Computed values

LaCu2Sn2 in #129, +1.5% uniaxial strain along [001] by r2SCAN → lattice constant a 4.469 Å, lattice constant c 10.80 Å, density 7.750 g/cm³, mean distance to the nearest neighbour 2.764 Å, shortest distance from La to its first shell of neighbours 3.390 Å, longest distance from La to its first shell of neighbours 3.593 Å; vs experiment: unstrained LaCu2Sn2 (CaBe2Ge2 type, P4/nmm): a = 4.485, c = 10.523 Å
Y3LuSi6N8O6 in #8 by PBE → hole mass (harmonic mean over directions) 1.531 m_e